DFT results

| crystal | case | theory | remark | ΔE_rxn (separated reactants → separated products) [eV] |
|---|---|---|---|---|
| N dangling bond bonded to two Si, close to the interface of Si3N4 on polar GaN faces | 5.5 Å into the amorphous Si3N4 from interface 1, the Ga face, (0001), of GaN against Si3N4, total charge 0, reaction: N• + H2 → N-H + H | r2SCAN | one path at one site in one model; not checked against measurements | 0.03 |
| Ga DB (As_2O back-bonded) near Al2O3/In0.5Ga0.5As(001) with cation termination | 0.5 Å into the In0.5Ga0.5As from interface 2, the lower cation-terminated (001) face of In0.5Ga0.5As against Al2O3, total charge 0, reaction: Ga• + HF → Ga-F + H | RPBE | one path at one site in one model; not checked against measurements | 1.00 |
| Si dangling bond back-bonded to two Si and one O near the HfO2/Si(001) interface | 0.6 Å into the Si from interface 2, the lower (001) face of Si against HfO2, total charge 0, reaction: Si• + HCl → Si-Cl + H | HISS | one path at one site in one model; not checked against measurements | 0.34 |
| Ge dangling bond back-bonded to three Ge atoms near the GeO2/Ge(110) interface | 0.9 Å into the Ge from interface 1, total charge 0, reaction: Ge• + H2 → Ge-H + H | HSE06 | one path at one site in one model; may include a change elsewhere in the stack; not checked against measurements | 1.43 |